Cu$_6$BiO$_8$ (#225) by PBEsol → density of states within about 0.4 eV of the Fermi level 0.561 states/eV per atom